r²SCAN+D3(BJ) run on Mo3PtS7Te [Pm], +2.4% uniaxial strain along [100] finished: a-axis length = 5.785 Å, cell length b = 3.296 Å, lattice parameter c = 12.70 Å, mass density = 5.753 g/cm3, average nearest-neighbor distance ⟨dNN⟩ = 2.409 Å, min. Te–1NN distance = 2.716 Å
r2SCAN meta-GGA run on TiScNa2O4 [P2/m, #10] finished: a-axis length = 5.363 Å, cell length b = 3.098 Å, lattice parameter c = 5.689 Å, mass density = 3.756 g/cm3, average nearest-neighbor distance ⟨dNN⟩ = 2.167 Å, conventional unit-cell parameter β = 108.5 deg
r2SCAN meta-GGA run on CuRu3Y2 [R-3m, #166], (0001) biaxial strain, ε = +2.4% finished: a-axis length = 5.376 Å, lattice parameter c = 12.78 Å, mass density = 8.481 g/cm3, average nearest-neighbor distance ⟨dNN⟩ = 2.789 Å, min. Y–1NN distance = 3.096 Å, first-shell Y bond distance (max.) = 3.293 Å
HSE06 hybrid DFT run on Al5GaP5As [Pmm2] finished: a-axis length = 3.896 Å, cell length b = 3.897 Å, lattice parameter c = 16.51 Å, mass density = 2.878 g/cm3, average nearest-neighbor distance ⟨dNN⟩ = 2.380 Å, min. Ga–1NN distance = 2.377 Å